Within LDA, an antiparallel bilayer of ZnI2 in the CdI2 structure undergoing interlayer sliding from AbC AcB to AbC BaC stacking (stacking sequence read from the bottom up, capital letters denote anions) (remark: not checked against measurements) is found to have a 2D elastic stiffness c11 (single layer) of 42.5 N/m and a 2D elastic stiffness c12 (single layer) of 14.8 N/m. two α-In2Se3-type In2Te3 layers, the upper one fourfold side down and the lower one fourfold side up, sliding from AcBbA BcCaB to AcBbA CaAbC stacking (stacking sequence read from the bottom up, capital letters denote anions) was studied in optB86b-vdW (remark: not checked against measurements), where its 2D elastic stiffness c11 (single layer) equals 53.6 N/m and its 2D elastic stiffness c12 (single layer) equals 22.2 N/m. an antiparallel CaI2 bilayer undergoing an interlayer translation from the AbC AcB to the AbC BaC registry (stacking sequence read from the bottom up, capital letters denote anions) was studied in LDA (remark: not checked against measurements), where its 2D elastic stiffness c11 (single layer) equals 20.3 N/m and its 2D elastic stiffness c12 (single layer) equals 4.3 N/m. Within LDA, a bilayer of WSSe (Se-W-S from the bottom) on WSSe (S-W-Se from the bottom) sliding from AbA BcB to AbA CaC stacking (compressive normal stress of 4 GPa across the layers, letters run bottom to top, capital letters denote anions) (remark: not checked against measurements) is found to have a 2D elastic stiffness c11 (single layer) of 145.8 N/m and a 2D elastic stiffness c12 (single layer) of 27.4 N/m.